DFT results

[r²SCAN] sodium magnesium zinc phosphide Na2MgZnP2 [P-6m2, hexagonal]: net magnetization = 0.00 Bohr magnetons per atom
[HSE06, with r2SCAN's spin-orbit correction] AgAsO3 [R-3], wavelength: 355, thickness: 2000, diameter: 80, bias: 5, gap: HSE06, bands: semilocal: calculated photodiode E_g = 2.30 eV
[r²SCAN] PrRu4B4 [P42/n], (130) surface: surface energy = 2.24 J/m2
[r²SCAN] ordered Ba0.5Ca0.5Al4 [P4/mmm, tetragonal], (112) slab: work function = 3.77 eV